First-principles data

| formula | symmetry | case | theory | remark | e²Qq/h of ¹¹⁵In [MHz] |
|---|---|---|---|---|---|
| bixbyite In₂O₃ | Ia3̄ | Au substituting for In (Au_In), charge +1, spin 1/2, on the In site with 6 O at a mean 2.18 Å, about Ci symmetry, nucleus: In with 6 O at 2.12 to 2.27 Å, 3.38 Å from the atom with the most spin, mean of 2 alike | r²SCAN on HSE06 geometries | this charge is never the stable one; the sign means little, as η is near 1 | 80.1 |